PET-OMat-S (machine-learned potential) predicts that MnFe [P4/mmm] (-4.5% biaxial strain in the (100) plane, other dimensions held) has a lowest zone-center optical phonon frequency (negative if imaginary) of 210.8 1/cm.